Within DFT-PBEsol, the band of the symmetric Si-Cl stretch of Cl bonded to Si (mixed with the motion of the slab's own bonds; Si-Si stretch of Si bonded to three Cl and Si; one mode per cell) at the reacting site after the step Si-H* + SiCl4 → Si-SiCl3* + HCl on (2×1)-reconstructed Si(100) surface with each dimer atom capped by a single H (cell covering 1.2 square nanometres) (remark: the product may have lower forms; less sure, as it couples to atoms that were held) is found to have a harmonic wavenumber of 380 cm⁻¹.
The band of the symmetric C-H stretch of CH3 bonded to Si (12 modes per cell) on α-cristobalite SiO2(101) with 2.4 OSiMe3 and 2.4 OH per nm² (1.6 nm² cell) was studied in DFT-PBEsol (remark: such values missed their lab check in r2SCAN+rVV10; one of several forms of this termination), where its intensity-weighted harmonic frequency ΣI_iω_i/ΣI_i equals 2953 cm⁻¹.
The band of the bend of OH bonded to two Hf (mixed with the antisymmetric Hf-O stretch of O bonded to three Hf; the 3rd highest in wavenumber of 5 such; one mode per cell) at the reacting site after the step O-HfCl3* + H2O → O-HfCl2(OH)* + HCl (earlier: HfCl4 binds at O-H and loses Cl as HCl) on hydroxylated monoclinic HfO2(-111) with terminal and bridging OH densities of 2.3 and 2.3 nm⁻² respectively (cell covering 1.3 square nanometres) was studied in r2SCAN+rVV10 (remark: such values missed their lab check in r2SCAN+rVV10; the product may have lower forms), where its harmonic wavenumber equals 674 cm⁻¹ and its harmonic frequency of the deuterated isotopologue (D replacing H) equals 525 cm⁻¹.